DFT results

According to r2SCAN, a (110) slab of ZnCoPdO$_4$ [Imma, No. 74] (terminated by CoPdO$_4$ over Zn, from the bulk band edges) has an E$_{vac}$ − E$_{CBM}$ of 5.56 eV.
At the r2SCAN level, the (10-12) surface of HfCu2P2 [P-3m1] (ending in P over Cu) shows an out-of-plane displacement of outer phosphorus atoms (positive away from the slab centre) of 0.07 Å.
According to r2SCAN, Ru in dilute solid solution in L10 NiPt [P4/mmm, No. 123] (remark: it replaces Ni) has a dissolution enthalpy under solute-saturated conditions of 0.42 eV, a volume change of the host lattice of 3.7 Å³ per solute atom and a magnetic moment m of the solute of 1.4 Bohr magnetons.
According to r²SCAN with HSE06 band edges, Cl on O's site in A-type Y2O3 [P-3m1] (site 1a at 0 0 0, in the growth that favours it most) has a formation energy in the +1 charge state with the Fermi level at the valence band maximum of -2.74 eV.